| crystal | space group | method | volume [Å³ per atom] |
|---|---|---|---|
| monoclinic CaLiBr3Cl2 | P21 | HSEsol | 29.3 |